tetragonal AlCu2Sc3 [P4/mmm, No. 123], (101) surface, film thickness 6.1 Å / HSE06 / theoretical energy band gap: 0.00 eV
stannite-type Cu2HgSnTe4, substitutional Mn impurity at the Hg site (MnHg), 1/4 substitution / r²SCAN (remark: doubtful: the moment doesn't fit the electron count, so bands are partly filled on this k-mesh) / theoretical energy separation between the highest filled and lowest empty states: 0.000 eV
orthorhombic B4Mg [Pnma, No. 62], substitutional Bi impurity at the Mg site (BiMg), 1/8 substitution / r²SCAN / a-axis lattice constant: 5.469 Å / cell parameter along the b axis: 4.413 Å / lattice parameter c: 7.596 Å / doped-site bond distance d_avg, averaged over the 5 nearest neighbours: 2.588 Å / relative change in volume per atom: 3.215 %
tetragonal NbTi [P4/nmm, No. 129] / r²SCAN / a-axis lattice constant: 3.285 Å / lattice parameter c: 6.514 Å / crystal density: 6.652 g/cm3 / average nearest-neighbour interatomic distance: 2.813 Å / minimum distance between any two atoms: 2.802 Å
orthorhombic AuCoNa2O4 [Amm2, No. 38], neutral Co monovacancy (VCo), supercell of 32 atoms / r²SCAN (remark: not the ground state) / net spin magnetic moment per cell: 9 Bohr magnetons / maximum local spin moment: 1.930 Bohr magnetons
trigonal Al3Cu2 [P-3m1, No. 164], substitutional vanadium impurity at the Al site (11-fold site), 1/18 substitution / PBEsol / near-Fermi-level density of states (DOS, window half-width ≈ 0.4 eV): 0.325 states/eV per atom / spin polarisation in the vicinity of the Fermi level: 1.93 % / net spin magnetic moment per cell: 1.955 Bohr magnetons / maximum local spin moment: 1.669 Bohr magnetons
Li2MnTeO6 [C2], (100) surface, 9.5 Å film / HSE06 / γ_surf: 1.18 J/m^2
tetragonal Mg2S3SeZn2 [P4/mmm, No. 123] / PBEsol / bulk modulus B: 84 GPa
monoclinic HfInN4Zr4 [Cm, No. 8] / PET-MAD-S 1.6 (machine-learned potential) / VRH shear modulus G: 72.71 GPa / Hill-averaged Young's modulus: 189.4 GPa / maximum phonon frequency at Γ (simulation cell): 570.9 1/cm / alloy formation enthalpy from the C2/m parent compounds InHf5N4 and InZr5N4: -0.219 meV atom⁻¹ / Poisson's ratio (Voigt–Reuss–Hill average): 0.303 / longitudinal sound speed in the polycrystalline material: 5.679 km s⁻¹
rhombohedral AlBaCaCu [R3m, No. 160], substitutional In impurity at the Al site (InAl), 1/7 substitution / r²SCAN / a-axis lattice constant: 4.363 Å / lattice parameter c: 24.71 Å / doped-site bond distance d_avg, averaged over the 3 nearest neighbours: 2.637 Å / relative change in volume per atom: 1.178 %
orthorhombic F2KNO [Pnma, No. 62], (100) surface, film thickness 10.3 Å / HSE06 / electron affinity (EA): 2.98 eV
tetragonal Al2CO [I-42d, No. 122], (110) surface, film thickness 7.8 Å / GAM / γ_surf: 1.63 J/m^2
orthorhombic Ba5Ga2Sb [Fmmm, No. 69], substitutional Sr impurity at the Ba site (SrBa) (4-fold site), 1/20 substitution / r²SCAN / a-axis lattice constant: 12.35 Å / cell parameter along the b axis: 12.36 Å / lattice parameter c: 16.82 Å / doped-site bond distance d_avg, averaged over the 4 nearest neighbours: 3.533 Å / relative change in volume per atom: -0.403 %
orthorhombic BaGa3Ir2 [Cmcm, No. 63], substitutional Al impurity at the Ga site (AlGa) (6-fold site), 1/12 substitution / WC (remark: doubtful: it includes the strain energy of another functional's geometry) / substitutional energy: -0.42 eV
monoclinic LaRh [P21/m, No. 11] / MACE-MPA-0 (machine-learned potential) / bulk modulus B: 77 GPa
tetragonal CaLa2Mg [P4mm, No. 99] / BEEF-vdW (remark: doubtful: it includes the strain energy of another functional's geometry) / formation energy: -0.02 eV/atom